Computed values

| Formula | Symmetry | Case | Functional | Result |
|---|---|---|---|---|
| tetragonal rubidium bromide (RbBr) | P4/mmm | selenium incorporated on the bromine sublattice, 25% Se doping, +1% biaxial strain in the (001) plane | PBE | cell spin magnetic moment 1 Bohr magnetons; largest atomic spin magnetic moment 0.713 Bohr magnetons |
| Y2TaNbO8 | C2 | neutral Y vacancy (site 1 of 2), 24-atom cell | r2SCAN | cell spin magnetic moment 3.001 Bohr magnetons; largest atomic spin magnetic moment 0.576 Bohr magnetons |
| orthorhombic yttrium scandium indium nitride (YScInN3) | Imm2 | (010) slab, 9.4 Å thin film | PBEsol | E_vac − E_VBM 3.93 eV |
| orthorhombic In3As2Sb | Imm2 | (100) slab, 8.9 Å thin film | PBE | E_vac − E_CBM 4.04 eV |